Computed values

Crystal; System; Theory; Result
five-coordinate site of ScF3(100); ligand transfer F* + BCl3 → Cl* + BFCl2, which hands Cl to a top Sc atom (originally bonded to 5 F), 1.62 nm² cell; r2SCAN+rVV10; "atomic charge of the reacting Sc atom at the transition state from Bader analysis 2.26 e; atomic charge of the reacting F atom at the transition state from Bader analysis -0.86 e; atomic charge of the reacting B atom at the transition state from Bader analysis 2.20 e; atomic charge of the reacting Cl atom at the transition state from Bader analysis -0.67 e"
H/GaN(0001), with the reaction site excluded from the H coverage; "reaction NH3(g) + CH3* → NH2* + CH4(g) (exchange with a surface group; the molecule's H atom bonds to the surface group's C atom, and the rest of the molecule stays on the surface) at a surface Sc atom next to Ga, H on three top atoms in four, a neighbouring Ga bears H, 1.05 nm² cell"; r2SCAN+rVV10; "Bader partial charge of the reacting scandium atom at the transition state 1.93 e; Bader partial charge of the reacting carbon atom at the transition state -0.51 e; Bader partial charge of the reacting nitrogen atom at the transition state -1.25 e; Bader partial charge of the reacting hydrogen atom at the transition state 0.40 e"